Computed values

| Crystal | Space group | Case | Theory | Remark | Result |
|---|---|---|---|---|---|
| cubic CsVF3 | - | neutral native fluorine interstitial, 30 atoms per supercell | LDA+U | doubtful | total magnetic moment per cell 0.001 μ_B; largest local magnetic moment (spin contribution) 2.737 μ_B |
| Cs2VF4 | I4/mmm, #139 | chlorine incorporated on the fluorine sublattice (next to 1 V), 1 in every 20 substituted | DFT (PBEsol) | not the ground state | total magnetic moment per cell 15 μ_B; largest local magnetic moment (spin contribution) 2.334 μ_B |
| 4H-zinc sulfide | - | arsenic incorporated on the zinc sublattice (site 2 of 2), 1 in every 16 substituted | r2SCAN+rVV10 | - | total magnetic moment per cell 1 μ_B; largest local magnetic moment (spin contribution) 0.370 μ_B |
| SeS2 | P1 | In substituting for Se (site 1 of 2), 1 in 12 | rVV10 | doubtful: the moment doesn't fit the electron count, so bands are partly filled on this k-mesh | total magnetic moment per cell 0.512 μ_B; largest local magnetic moment (spin contribution) 0.062 μ_B |
| 3R-LaCuO2 | - | bismuth incorporated on the copper sublattice, 1 in every 8 substituted | DFT (PBEsol) | doubtful: the moment doesn't fit the electron count, so bands are partly filled on this k-mesh | total magnetic moment per cell 1.556 μ_B; largest local magnetic moment (spin contribution) 0.209 μ_B |
| Mg2Cd3Se3Te2 | Cm, #8 | neutral cadmium-on-tellurium antisite defect (next to 1 Cd and 3 Mg), 30 atoms per supercell | PBEsol0 | doubtful: the moment doesn't fit the electron count, so bands are partly filled on this k-mesh | total magnetic moment per cell 1.5 μ_B; largest local magnetic moment (spin contribution) 0.138 μ_B |
| LiBaAlF6 | P312 | neutral F vacancy, 27-atom cell | r2SCAN meta-GGA | - | total magnetic moment per cell 1 μ_B; largest local magnetic moment (spin contribution) 0.088 μ_B |
| zinc tungstate | P2/c, #13 | scandium incorporated on the zinc sublattice, 1 in every 4 substituted | r2SCAN+D3(BJ) | - | total magnetic moment per cell 1 μ_B; largest local magnetic moment (spin contribution) 0.223 μ_B |
| GdBiO3 | Cm | neutral Gd vacancy, 30-atom cell | r2SCAN meta-GGA | - | total magnetic moment per cell 36 μ_B; largest local magnetic moment (spin contribution) 6.922 μ_B |
| LiCaAlN2 | P2_1/c, #14 | silver incorporated on the calcium sublattice, 1 in every 8 substituted | optPBE-vdW | - | total magnetic moment per cell 0.992 μ_B; largest local magnetic moment (spin contribution) 0.196 μ_B |
| K2LiAs | Cmcm, #63 | neutral potassium vacancy, 32 atoms per supercell | DD-r2SCANH | doubtful | total magnetic moment per cell 1 μ_B |
| magnesium orthotitanate | P4_122, #91 | bismuth incorporated on the magnesium sublattice (6-fold site), 1 in every 8 substituted | rSCAN | - | total magnetic moment per cell 1 μ_B; largest local magnetic moment (spin contribution) 0.726 μ_B |
| SrCuF4 | I4/mcm | neutral F vacancy, 24-atom cell | DFT (PBEsol) | - | total magnetic moment per cell 3 μ_B; largest local magnetic moment (spin contribution) 0.657 μ_B |
| In5NP4 | I-4, #82 | neutral indium vacancy (next to 1 N), 30 atoms per supercell | N12 | doubtful | total magnetic moment per cell 0.000 μ_B; largest local magnetic moment (spin contribution) 0.000 μ_B |
| LaTiNbO6 | C2, #5 | fluorine incorporated on the oxygen sublattice (site 2 of 6), 1 in every 24 substituted | r2SCAN meta-GGA | - | total magnetic moment per cell 1 μ_B; largest local magnetic moment (spin contribution) 0.366 μ_B |
| BaOsTeO6 | P312, #149 | neutral neon in an interstitial position, 27 atoms per supercell | DFT-LDA | - | total magnetic moment per cell 6 μ_B; largest local magnetic moment (spin contribution) 1.369 μ_B |
| Mg2Cd2Se3Te | C2, #5 | copper incorporated on the cadmium sublattice, 12.5% Cu substitution | r2SCAN meta-GGA | - | total magnetic moment per cell 1 μ_B; largest local magnetic moment (spin contribution) 0.348 μ_B |
| Na2CdSnO4 | P2/m, #10 | nitrogen incorporated on the oxygen sublattice (next to 1 Cd, 3 Na and 2 Sn), 1 in every 16 substituted | DFT-LDA | - | total magnetic moment per cell 1 μ_B; largest local magnetic moment (spin contribution) 0.676 μ_B |
| CuSnBiSe3 | P21/m | neutral Sn vacancy, 24-atom cell | DFT (PBEsol) | doubtful | total magnetic moment per cell 0.156 μ_B; largest local magnetic moment (spin contribution) 0.019 μ_B |
| α-lithium oxide | - | tin incorporated on the lithium sublattice, 6.25% Sn substitution | r2SCAN meta-GGA | - | total magnetic moment per cell 1 μ_B; largest local magnetic moment (spin contribution) 0.145 μ_B |
| ferroelectric lithium niobate | R3c, #161 | iridium incorporated on the niobium sublattice, 1 in every 8 substituted | r2SCAN meta-GGA | - | total magnetic moment per cell 2 μ_B; largest local magnetic moment (spin contribution) 0.928 μ_B |
| Rb2K2HgP2 | R-3m, #166 | aluminum incorporated on the mercury sublattice, 1 in every 4 substituted | r2SCAN+rVV10 | doubtful | total magnetic moment per cell 0.243 μ_B; largest local magnetic moment (spin contribution) 0.012 μ_B |
| SrCa2LaIr | P2/m, #10 | iron incorporated on the iridium sublattice, 1 in every 6 substituted | vdW-DF-cx | doubtful | total magnetic moment per cell 1.67 μ_B |
| ZnIn6GeN8 | Pm | Cd substituting for In (site 6 of 6), 1 in 12 | DFT (PBEsol) | doubtful | total magnetic moment per cell 0.113 μ_B; largest local magnetic moment (spin contribution) 0.034 μ_B |
| chalcopyrite ZnGeAs2 | I-42d | Cr substituting for Ge, 1 in 8 | BEEF-vdW | - | total magnetic moment per cell 2.002 μ_B; largest local magnetic moment (spin contribution) 2.421 μ_B |
| Sr2CuO2Cl | R-3m, #166 | fluorine incorporated on the oxygen sublattice, 1 in every 8 substituted | r2SCAN+D4 | - | total magnetic moment per cell 1 μ_B; largest local magnetic moment (spin contribution) 0.202 μ_B |
| H8CdC4N6S4 | P-1, #2 | neutral carbon vacancy (2-fold site), 46 atoms per supercell | DFT-LDA | - | total magnetic moment per cell 2 μ_B; largest local magnetic moment (spin contribution) 0.905 μ_B |
| Mg2WO5 | Cmcm, #63 | nitrogen incorporated on the oxygen sublattice (3-fold site), 1 in every 30 substituted | r2SCAN meta-GGA | - | total magnetic moment per cell 1 μ_B; largest local magnetic moment (spin contribution) 0.627 μ_B |
| β-CuCNS | P6_3mc, #186 | tellurium incorporated on the copper sublattice, 1 in every 8 substituted | DFT (PBEsol) | - | total magnetic moment per cell 0.998 μ_B; largest local magnetic moment (spin contribution) 0.291 μ_B |
| CsCaI3 | R-3c | Se substituting for I, 1 in 18 | DFT (PBEsol) | - | total magnetic moment per cell 1 μ_B; largest local magnetic moment (spin contribution) 0.590 μ_B |
| MgSiO3 post-perovskite | Cmcm | Re substituting for Mg, 25% Re | DFT (PBEsol) | - | total magnetic moment per cell 1 μ_B |
| Ba2UMnO6 | Fm-3m | W substituting for U, 1 in 4 | DFT (PBEsol) | - | total magnetic moment per cell 20 μ_B; largest local magnetic moment (spin contribution) 3.777 μ_B |